Simulation summary

Calculations on InP (space group F-43m) doped with 6.1×10²⁰ cm⁻³ Cd occupying 3.12% of the In sublattice (periodic array of neutral dopants, at the undoped r2SCAN+rVV10 lattice, no spin-orbit coupling) with LAK on r2SCAN geometries (remark: not checked against measurements) yield a valence band maximum relative to the Fermi level in the undoped crystal with the same hole density and a uniform neutralising background of 0.165 eV.
Calculations on one Ne atom on free-standing pristine monolayer 1T-PtSe2 with transition-state theory on RPBE-D3(0) on r2SCAN+rVV10 geometries (remark: not checked against measurements; bonds of the sheet break open; may not be converged; rough, by a factor of ten or more; no tunnelling) yield a decadic logarithm of the sheet penetration rate (s⁻¹ per opening, from free gas at 1 bar, 25 °C) of -90.6 and a decadic logarithm of the sheet penetration rate (s⁻¹ per opening, from free gas at 1 bar, 400 °C) of -36.6.
With PBEsol, we obtain for the S_Ge–Oᵢ center in germanium (Ge) (at the measured lattice, charge 0, C1 symmetry) an average O–Ge bond length (2 bonds of the defect O, 64-site supercell, single k-point) of 1.785 angstrom and an average S–Ge bond length (2 bonds of the defect S, 64-site supercell, single k-point) of 2.340 angstrom.
With dielectric-dependent range-separated hybrid r2SCAN, we obtain for a vacancy of O in free-standing monolayer BiOCl a thermodynamically stable charge state with the Fermi level at mid-gap of 2 e, a highest accessible stable charge state q of 2 e and a minimum stable defect charge q_min of -2 e.
Calculations on the gas-phase dissociative electron attachment e⁻ + Ti(MeCp)Cl3 → TiCl3 + MeCp⁻ with r2SCAN-D4//ωB97X-D3(BJ) (remark: not checked against measurements) yield a thermochemical threshold E_th(0 K) of 1.70 eV.
Calculations on an antiparallel bilayer of GaS on H-MoTe2 midway between AbA BaaB and AbA CbbC stacking (sites lettered from the bottom, anions in capitals, strained to a common lattice) with HSE06-D3(BJ) on r2SCAN+rVV10 geometries (remark: not checked against measurements; sensitive to the layer spacing, which this method didn't relax) yield an energy relative to AbA BaaB stacking of 29.94 meV per unit cell.
With HISS, we obtain for V_O–S complex near the a-SiO₂/a-InGaZnO₄ interface, model 2 (3.2 Å into the amorphous InGaZnO4 from interface 1) (remark: one site in one model; shallow levels aren't counted) a charge state stable throughout the band gap of amorphous InGaZnO₄ of 0.00 e.
Calculations on the reaction SiHF* → SiH* + F* on Si-terminated C54-TiSi2(111) precovered with 17.6 Si per nm² (1.36 nm² cell) with harmonic transition-state theory on r2SCAN+rVV10//rev-vdW-DF2 (remark: the same calculation in rev-vdW-DF2 missed its lab check on clean surfaces' barriers; the surface itself rearranges; the layer rearranges into a lower form than its reference; an adsorbed state may be short-lived; the layer has a lower arrangement that the search missed; the search may have missed a lower arrangement of the layer) yield a log₁₀(k_−1/s⁻¹), reverse step, per site with θ = 1 for each reacting adsorbate, T = 300 °C of 3.0.
With r2SCAN ΔSCF on r2SCAN+rVV10 geometries, we obtain for an N atom (in C2H11AlHfN3; bonded to 2 H and Hf; accepting an H bond from N) of the adsorbed product of the step Hf-N-H* + AlMe3 → Hf-N-AlMe2* + CH4 (earlier: HfCl4 binds at N-H and loses Cl as HCl, then NH3 replaces the grafted group's Cl with NH2, releasing HCl (three times)) on β-Si3N4(0001) with 6.0 NH2 and 6.0 NH per nm² (coverage 0.67 per nm²) (remark: not checked against measurements; the product may have lower forms) a N 1s binding energy shift relative to N bonded to 3 H in gas-phase NH₃ of -4.83 eV, a ΔBE_initial(N 1s) vs. N bonded to 3 H in NH₃(g) of -2.20 eV and a N 1s final-state shift (screening part only) vs. N bonded to 3 H in NH₃(g) of -2.63 eV.
With r2SCAN+rVV10, we obtain for a free-standing (011) film of 8 cation layers cut from polar orthorhombic (Pca21) HfO2 (polar axis c, with 1 × (O replaced by NH) on each face per 37 Å² cell) (remark: not checked against measurements; it may have no barrier to the lower form; only metastable) an average cation–NH bond length for 3-fold coordinated NH on the positive polar surface of 2.28 angstrom, an average Bader charge of NH coordinated to 3 cations on the positively polarized surface of -1.24 e, a mean bond length of oxygen with 2 cation neighbours on the positively polarised face of 2.00 angstrom, an average Bader charge of O_2c on the P+ surface of -1.29 e, a mean bond length of oxygen with 3 cation neighbours on the positively polarised face of 2.11 angstrom and an average Bader charge of O_3c on the P+ surface of -1.30 e.
Calculations on a C atom (in C4H10Ga; bonded to 3 H and C; one of 2 alike) of reacted GaEt3 (split into C4H10Ga (on O) and C2H5 (on Si)) on dehydrated a-SiO₂ surface carrying free OH groups (1.4 per nm²) alongside strained, exposed Si atoms (coverage 0.69 per nm²) with r2SCAN ΔSCF on r2SCAN+rVV10 geometries (remark: not checked against measurements; one small patch, and a learned potential made the glass; the surface is metastable, as it has a lower form; other products may be lower) yield a C 1s CLS (zero at C attached to 3 H and C in gas-phase Et3Ga) of -0.07 eV, an initial-state part of the C 1s shift (relative to C bonded to 3 H and C in gaseous GaEt3) of 0.57 eV and a final-state (screening) part of the C 1s shift (relative to C bonded to 3 H and C in gaseous GaEt3) of -0.64 eV.
Calculations on O atom adsorbed on the surface of a freestanding 1T-PtSe₂ monolayer with HSE06 yield a thermodynamically stable charge state with the Fermi level at mid-gap of 0.00 e and a sole stable charge state of 0.00 e.